Computed values

According to PBEsol on r²SCAN+rVV10 geometries, a freestanding (100)-oriented HfO₂ thin film 6 cation layers thick, cut from the ferroelectric orthorhombic Pca2_1 phase (c as the polar axis, 1 O removed from each side per 25 Å² cell, 2 Cl added for every O removed) (remark: not checked against measurements; the bare film is only metastable) has a reaction energy relative to the bare film per O replaced by 2 Cl, consuming HCl and releasing H₂O (negative if favorable) of -0.881 eV.
According to HISS, interstitial Si near the interface of SiO2 on Si(001) (model 3) (1.0 Å into the amorphous SiO2 from interface 1, bonded to 3 O at charge +2, bonded to 1 H + 3 Si at charge 0) (remark: one site in one model; one charge is only metastable; the defect moves or rebonds away from this site; the same calculation in HSE06 missed its lab check) has an E_t − E_v (+2/+1), Si of -0.16 eV.
At the TASK on r²SCAN geometries level, wz-CdSe (P6_3mc) with 1.39% Br substitution on the Se sublattice, 2.4×10²⁰ cm⁻³ (ordered doping with neutral centers, lattice parameters constrained to undoped r2SCAN+rVV10 values, excluding spin-orbit coupling) (remark: not checked against measurements) shows a penetration of the Fermi level into the conduction band of the impurity-free host with as many electrons in a uniform positive background of 0.687 eV.
According to PBE0-D3(BJ) on r²SCAN+rVV10 geometries, the reaction In-O + H2S → In-SH + H-O of one molecule with one In-O bond in glassy InGaZnO₄ (for a single typical 2.12 Å bond, target In 5-fold coordinated by O, leaving O 4-fold by In at 90°, 99° and 117° to the bond) (remark: the same calculation in r2SCAN+rVV10 missed its lab check on reaction energies; a learned potential made the glass; other bonds change too; the search is unsure in glasses with a metal; the attacked bond doesn't fully break) has a ΔE_rxn (vs. free molecule + empty glass, negative = favourable) of 2.33 eV.
According to RPBE//rev-vdW-DF2, Pt(CH3)3Cp adsorbed on Pt(111) (remark: the same calculation in rev-vdW-DF2 missed its lab check) has a formation energy (against Pt(CH3)3Cp(g)) of 0.25 eV and a formation energy referenced to solid Pt and gas-phase CH₄ and H₂ of 10.33 eV.
At the HSE06 on r²SCAN geometries level, SiGe (F-43m) at 6.25% O occupancy of the Si site (1.5×10²¹ O atoms per cm³) (ordered alloy, periodic array of neutral dopants, at the undoped r2SCAN lattice, site symmetry mm2, no spin-orbit coupling) (remark: not checked against measurements; the host is distorted throughout the cell; another form is close in energy, and other methods may prefer it; one dopant per cell can't show mixed charge states) shows a free carriers per dopant in the host bands of 0.00.
According to HSE06 on r²SCAN geometries, a Ga atom (bonded to 4 O at 1.81 to 1.86 Å) in amorphous In-Ga oxide (In:Ga = 1:1) (defect-free, quenched sample 6) (remark: such values missed their lab check; a learned potential made the glass) has a gallium-71 quadrupolar coupling C_Q of 15.8 MHz.
At the finite-field PBEsol level, those unreacted Si-H bonds that were held in place (9 per cell) around the step B2H6(g) → BH3* + BH3(g) (at two bonded surface atoms (bare Ge and bare Ge)) on otherwise H-covered Si(110) (1.3 nm² cell) (remark: not checked against measurements; each bond is taken as a local mode) shows a total IR int. of their str. modes (before step, out-of-plane E-field) of 65 km/mol.
According to r²SCAN+rVV10, the etch step *PdCl + *Cl → PdCl2(g) (the Pd is an adatom, and takes Cl from the terrace) on Pd(111) at a terrace loading of 1.0 Cl/nm² (periodic surface cell, 1.05 nm² in area) (remark: not checked against measurements; a higher saddle may lie on the way; r2SCAN+rVV10's magnetism here may be an artefact) has an E_a of 0.04 eV and an E_TS − E_products(ads) of 0.35 eV.
At the optB88-vdW//rev-vdW-DF2 level, the reaction AlH3(N(CH3)3)* → AlH3* + N(CH3)3* on Al-terminated θ-CuAl2(001) precovered with 0.5 iPr-amd per nm² (1.83 nm² cell, iPr-amd: N,N'-diisopropylacetamidinate) (remark: the same calculation in rev-vdW-DF2 missed its lab check on clean surfaces' barriers; only an estimate, as no saddle converged) shows an intrinsic activation energy of the surface step, from the adsorbed reactant of 0.71 eV and an apparent activation energy relative to the gas-phase reactant of -0.94 eV.
According to r²SCAN on HSE06 geometries, a substitutional W impurity in diamond (C) (charge -1, spin 1/2, about D2d symmetry, nucleus: C with 4 C at 1.50 to 1.56 Å, 2.58 Å from the atom with the most spin, mean of 4 alike) (remark: in a test radical the isotropic part was over 25% off the all-electron value) has an A_iso(¹³C) of 60.6 MHz and an anisotropic ¹³C HFC A_aniso (A∥ = A_iso + 2A_aniso) of 2.37 MHz.
According to r²SCAN on HSE06 geometries, N replacing As adjacent to antisite Ga on the As sublattice in cubic GaAs (charge 0, spin 1, about Cs symmetry, nucleus: As with 4 Ga at 2.45 to 2.52 Å, 3.91 Å from the atom with the most spin, mean of 2 alike) (remark: the ground state is unsure; the isotropic part lacks core polarization; in a test radical the isotropic part was over 25% off the all-electron value) has a ⁷⁵As isotropic hyperfine coupling constant a_iso of 22.5 MHz and a ⁷⁵As dipolar hyperfine coupling A_dip (A∥ = A_iso + 2A_dip) of 10.6 MHz.
According to ωB97M-V/SMD//B3LYP-D4, the second transition state in the aqueous cleavage of the Ge-N bond of GeF3-NH2 (a cluster model of the oxidised surface of a nitride of Ge) by OH⁻ (3 further explicit waters, etchant at 1 mol/L, associative path; at this point: Ge-O forms) has a WBI of the Ge–N bond to the leaving group of 0.77, an IAO atomic charge at the Ge centre of 1.77 e, an IAO partial charge of the leaving nitrogen atom of -0.94 e and a Ge-O Wiberg bond order (forming bond) of 0.10.
According to DFT-PBEsol, an uncharged 180° domain wall in an SnS-type monolayer of GeSe (at -2% strain along the armchair axis with the other axis held, started on a row with an upper metal, two walls per 10 cells) (remark: not checked against measurements; the walls overlap; the wall may be at a saddle, and functionals differ widely) has a DW energy E_DW (negative if the striped state is preferred) of 15.32 meV/Å and a maximum polar displacement between domain walls normalized to the single-domain value of 0.43.
According to DFT-HSE06, H interstitial near the amorphous La₂O₃/amorphous HfO₂ interface (distance to interface 2 = 6.3 Å, in a-La₂O₃, CN(O) = 1 at q = +1, CN(La) = 4 at q = -1) (remark: one site in one model; a metastable level; the H stays a proton, with its electrons on the stack's own atoms; this method missed its lab check) has a thermodynamic charge-state transition energy (+1/0) measured from the valence band top of amorphous La₂O₃ of 4.04 eV, a depth of the (+1/0) defect level below the conduction band edge of amorphous La₂O₃ of 0.68 eV, a thermodynamic charge-state transition energy (+1/0) measured from the valence band top of amorphous HfO₂ of 4.75 eV and a depth of the (+1/0) defect level below the conduction band edge of amorphous HfO₂ of 0.80 eV.
According to ωB97X-D3(BJ), the gas-phase silylation TaH3Cp2 + Si2H6 → TaH2(SiH3)Cp2 + SiH4 has a first reactant's reacting Ta–H bond length of 1.77 angstrom, a Ta–H Mayer bond order in the first reactant (reacting bond) of 0.92, a Ta partial charge in the first reactant (Hirshfeld scheme) of 0.25 e, a length of the Si-Si bond of the second reactant that undergoes reaction of 2.33 angstrom, a Mayer bond index of the reacting Si–Si bond of the second reactant of 0.95 and a reaction-site Si charge in the second reactant from Hirshfeld population analysis of 0.2 e.
At the PBEsol on r²SCAN geometries level, V on W's site in amorphous W36Si14N50 (mean over sites) (remark: not checked against measurements; a learned potential made the glass; sites were chosen for an easy hop of the host's atom) shows a migration barrier into a neighboring W vacancy of 1.03 eV.
According to PBEsol + non-self-consistent spin-orbit coupling on rescaled r²SCAN geometries, a free-standing 0.97 nm diameter [110] nanowire of OsSi [Pm-3m] (24 atoms per repeat, as Os12Si12, 300 K, current along the wire) (remark: not checked against measurements) has a ballistic conductance of 6.80 G₀, a ballistic electrical conductance divided by cross-section area of 0.719 ×10¹⁵ S/m², a ratio of ballistic conductance per cross-sectional area to that of the bulk of 2.10 and an electrical conductivity normalized to the bulk value for the same constant relaxation time of 0.983.
According to one-shot HSE06 on r²SCAN+rVV10 orbitals and geometries, an isolated slab with 8 metal-atom layers built from bulk antipolar Pbca Hf₀.₅Zr₀.₅O₂ in the (210) orientation (Miller indices referred to a 10.0 × 5.2 × 5.1 Å cell, alternating Hf and Zr planes, 6 H₂O adsorbed per 73 Å² cell on each surface) (remark: not checked against measurements; sensitive to the arrangement of H) has a Δ(E_vac − E_VBM) relative to the bare film (bulk VBM, mean of the two faces) of 0.08 eV.
At the harmonic transition-state theory on RPBE//rev-vdW-DF2 level, the reaction MoCp(CO)2(NO)* → MoCp(CO)2* + NO* on Mo(110) precovered with 9.1 NH per nm² (slab area 1.75 × 10⁻¹⁴ cm² per cell) (remark: the layer has a lower arrangement that the search missed; the layer rearranges into a higher form than its reference, and a lower one may exist; may be too fast, as any rise to the separated fragments isn't counted) shows a log₁₀ of the forward rate constant k_f (s⁻¹) at 200 °C of 2.9, a log₁₀ of the forward rate constant k_f (s⁻¹) at 300 °C of 4.6, a log₁₀ of the forward rate constant k_f (s⁻¹) at 400 °C of 5.9 and a log10(reaction probability per collision from the gas) at 300 °C, site blocking by the layer ignored of 0.0.
According to DFT-r2SCAN, Pca2₁ Hf₀.₇₅Zr₀.₂₅O₂ with 12.5% Gd on cation sites, compensated by vacancies on 3.12% of O sites (stress-free, one Hf₂₁Zr₇Gd₄O₆₂ SQS, monodomain, 1 = long axis, 3 = polarization direction with fluorite as the nonpolar reference) (remark: not checked against measurements) has an elastic constant C11 of 326 GPa, an elastic constant C22 of 373 GPa, an elastic constant C33 of 378 GPa, an elastic constant C23 of 130 GPa, an elastic constant C13 of 109 GPa and an elastic constant C12 of 138 GPa.
At the DFT-r2SCAN level, the 48 Ga atoms in amorphous Ga-Zn oxide (Ga:Zn = 2:1) (defect-free, quenched sample 4) (remark: not checked against measurements; a learned potential made the glass) shows a standard deviation of the initial-state Ga 1s core-level shift across atoms of 0.24 eV, a most negative initial-state Ga 1s XPS chemical shift from the mean binding energy of -0.40 eV and a highest initial-state Ga 1s core-level shift (CLS) with respect to the atoms' mean binding energy of 0.47 eV.
According to DFT-r2SCAN, the C_3≡C• centre near the SiO₂/diamond(111) interface (0.9 Å into the diamond from interface 2) (remark: one site in one model; the same calculation in HSE06 failed its lab check on Si and SiC) has an effective U for charge state 0 of 3.06 eV.
At the ωB97M-V//ωB97X-D3(BJ) level, gaseous Pt(MeCp)HMe (name: hydrido(methyl)(methylcyclopentadienyl)platinum) (remark: not checked against measurements) shows a first adiabatic ionization energy of 6.90 eV.